{"compound": "V4Mo", "space_group": "R-3m, No. 166", "system": "at 4 GPa", "method": "DFT (PBEsol)", "mean density of states in a window of roughly ±0.2 eV centred on EF [states/eV per atom]": 1.329}
{"compound": "Ta3Ga", "space_group": "Pmmn", "method": "r²SCAN+SOC", "volume [Å^3/atom]": 17.2}
{"compound": "Y2InBiO7", "space_group": "Ama2, No. 40", "method": "DFT (PBEsol)", "volume [Å^3/atom]": 13.4}
{"compound": "Cd3Mg2STe4", "space_group": "R3m", "method": "HSE06 hybrid DFT", "calculated E_gap [eV]": 1.31}
{"compound": "Mg2Cd2Hg2TeS5", "space_group": "C2", "system": "+1.5% uniaxial strain along [010]", "method": "r2SCAN meta-GGA", "remark": "without LO-TO splitting", "maximum zone-center phonon frequency (no LO-TO splitting) [cm-1]": 339}
{"compound": "BeZnS2", "space_group": "P-4m2, No. 115", "method": "PET-OMat-S+D3(BJ) (machine-learned potential)", "volume [Å^3/atom]": 16.6}
{"compound": "Sr3AsIBr2", "space_group": "P4/mmm, No. 123", "method": "DFT-LDA", "remark": "doubtful: it includes the strain energy of another functional's geometry", "ΔEf [eV/atom]": -1.94}
{"compound": "BaZnAgSnGe", "space_group": "Imm2, No. 44", "method": "r2SCAN meta-GGA", "lowest zone-center optical phonon frequency (negative if imaginary) [cm-1]": 25.33}
{"compound": "RbMoSeO6", "space_group": "P312, No. 149", "system": "on the lattice of RbMoTeO6", "method": "LDA+SOC", "mean density of states in a window of roughly ±0.2 eV centred on EF [states/eV per atom]": 0.185}
{"compound": "Cs2LiYI6", "space_group": "Fm-3m, No. 225", "method": "DSH", "calculated E_gap [eV]": 5.32}
{"compound": "La5AgS8", "space_group": "F-43m, No. 216", "method": "HSE06 hybrid DFT", "calculated E_gap [eV]": 3.11}
{"compound": "CdHgSe2", "space_group": "Cm, No. 8", "system": "+1.5% biaxial strain in the (001) plane", "method": "PET-MAD-S 1.6+D3(BJ) (machine-learned potential)", "remark": "without LO-TO splitting", "maximum zone-center phonon frequency (no LO-TO splitting) [cm-1]": 182}
{"compound": "HfZrMoCu", "space_group": "F-43m, No. 216", "method": "DFT (PBEsol)", "volume [Å^3/atom]": 17.2}
{"compound": "K4NaLi3S2Se2", "space_group": "Fmm2, No. 42", "method": "PET-OMAD-S (machine-learned potential)", "ΔEf [eV/atom]": -1.19}
{"compound": "WSnS2Se2", "space_group": "P-3m1, No. 164", "method": "BEEF-vdW", "mean density of states in a window of roughly ±0.2 eV centred on EF [states/eV per atom]": 0.266}
{"compound": "PdS2Cl6", "space_group": "P-1, No. 2", "system": "at 3 GPa", "method": "LAK", "calculated smallest valence-to-conduction band gap at the same k-point [eV]": 1.823}